Calculated properties

r2SCAN gives vacancy-assisted Fe migration in nickel monoaluminide (NiAl) (Pm$\bar{3}$m) (substitutional on the Ni site, paired with V_Ni) (remark: this method missed its lab check; an upper bound) an activation energy for diffusion with a frozen-in vacancy concentration of 2.82 eV.
harmonic transition-state theory on r2SCAN+rVV10//rev-vdW-DF2 gives the elementary step CCHCHC* + * → CHCHC* + C* on Ir(211) (remark: the same calculation in rev-vdW-DF2 missed its lab check on barriers; a much lower path may exist) a log10 k$_{fwd}$ (s⁻¹) at 200 °C of 1.6, a log10 k$_{fwd}$ (s⁻¹) at 300 °C of 3.6, a log10 k$_{fwd}$ (s⁻¹) at 400 °C of 5.0 and a 300 °C reverse rate constant per site at unit coverages, log10(k/s⁻¹) of -1.3.
r2SCAN on r2SCAN+rVV10 geometries gives a surface Mo atom (bonded to 2 O and 10 Mo, and to N of the adsorbate; 1.0 Å below the adsorbate-free surface's top heavy atom) beside intact adsorbed SiMe2(NMe2)2 on Mo(110) with half a monolayer of O adsorbed at three-fold hollows in a (2×1) pattern (surface coverage 0.89 nm⁻²) a Mo Bader charge (ground state) of 0.72 e and a net Bader charge of the core-ionized molybdenum atom, core-hole charge included of 0.26 e.
r2SCAN predicts that shear displacement of 1/2[1$\bar{1}$0] across the (111) slip plane in gallium antimonide (GaSb) (F$\bar{4}$3m) (shuffle set, free-hole concentration of 10×10²⁰ cm⁻³) (remark: not checked against measurements) has an unstable stacking fault energy γ$_{usf}$ with relaxation only normal to the slip plane of 1029 mJ/m², a fractional slip displacement at the energy maximum, relaxed only along the plane normal of 0.5 and a τ$_{max}$ (relaxed only along the normal) of 8.22 GPa.
RPBE on r2SCAN+rVV10 geometries predicts that one Re atom on free-standing monolayer h-BN with a single B vacancy (remark: the same calculation in r2SCAN+rVV10 missed its lab check) has a lowest-energy-site energy with respect to an adatom on the pristine monolayer of -8.47 eV and a transition-state energy of through-layer migration, adatom on the pristine layer as reference of -7.16 eV.
optB88-vdW//rev-vdW-DF2 predicts that the reaction Ru(tmm)* + O* → Ru(CH2C(CH)CH2)* + OH* on Ru(10-15) (tmm: trimethylenemethane) (remark: the same calculation in rev-vdW-DF2 missed its lab check) has an activation energy relative to the separately adsorbed reactants of 1.92 eV.
transition-state theory on rev-vdW-DF2//r2SCAN+rVV10 gives the reaction Cl* + H* → HCl(g) (recombinative desorption) at neighbouring atoms of two dimers in one row (Si-Cl and Si-H) on H-passivated Si(001)-2×1, except at the reaction site, with a single C atom in the closest non-bonded top-layer site of the same type (surface supercell of 2.36 nm²) (remark: r2SCAN+rVV10 missed its lab check on barriers; a lower path may exist; the products lie above the transition state) a log k (base 10, s⁻¹), 400 °C of -6.3, a log k (base 10, s⁻¹), 600 °C of -1.6, a log k (base 10, s⁻¹), 800 °C of 1.3 and a log k (base 10, s⁻¹), 1000 °C of 3.3.
r2SCAN+rVV10 predicts that ZrO$_2$ (Pca2₁) doped with Ce at 6.25% of the cation sublattice (Zr$_{30}$Ce$_2$O$_{64}$ SQS (one configuration), (001) film strained biaxially by -3%, collective polarization reversal with role reversal of polar and spacer layers) has a mean anion displacement relative to the cations of 0.604 angstrom and an average effective charge carried by an anion during switching of -2.07 e.